Calculated properties

## clean Ru(0001), reaction BuSH → SBu* + H* (by S-H scission; BuSH = butanethiol), slab cell with a surface area of 1.01 nm²
r2SCAN+rVV10 results
Bader charge of the reacting S atom at the transition state: -0.13 e
Bader charge of the reacting H atom at the transition state: -0.02 e

## the gas-phase dissociative ionization e⁻ + BMeF → BF⁺ + CH3 + 2 e⁻
B2GP-PLYP-D3(BJ)//ωB97X-D3(BJ) results
remark: not checked against measurements
thermodynamic threshold (T = 0 K): 13.05 eV